First-principles data

Crystal, Symmetry, Case, Theory, Density of states within about 0.2 eV of the Fermi level [states/eV per atom]
MoRuNi, -, "(010) film, about 8 Å thick (on the ordered crystal's own axes), with Ir for the outermost Ni", hybrid DFT (HSE06), 0.802
TaNb2W8 (001) surface, C2/m, thickness t = 13.7 Å, HSEsol, 0.520